HSE06 ΔSCF on r2SCAN+rVV10 geometries predicts that a surface Zn atom (bonded to 3 O, and to F of the adsorbate; 1.4 Å below the adsorbate-free surface's top heavy atom; one of 2 alike) beside reacted NF3 (split into NO (with O from the slab, on O) and 3 × F (on Zn)) on hydroxylated (0001) surface of wurtzite ZnO with 5.6 bridging OH groups per nm² (adsorbed at a surface density of 0.92 × 10¹⁴ per cm²) (remark: its lab check passed, but had no case like this; the slab has an unscreened polarization field; the slab's own field lowers the top's lines by roughly 0.2 eV against the substrate's; other products may be lower) has a Zn 2p3/2 binding energy shift relative to the substrate peak of 0.42 eV.

PBEsol ΔSCF on r2SCAN+rVV10 geometries gives a surface Zn atom (bonded to 4 O; 2.6 Å below the adsorbate-free surface's top heavy atom) beside the adsorbed product of the step O-H* + O-AlCl2* → (O)2AlCl* + HCl (earlier: AlCl3 monomer binds at O-H and loses Cl as HCl) on OH-terminated amorphous InGaZnO₄ (6.9 OH nm⁻²) (adsorbed at a surface density of 0.86 × 10¹⁴ per cm²) (remark: its lab check passed, but had no case like this; one small patch, and a learned potential made the glass; the surface is metastable, as it has a lower form; the product may have lower forms) a Zn 2p3/2 binding energy shift relative to the substrate peak of 0.00 eV.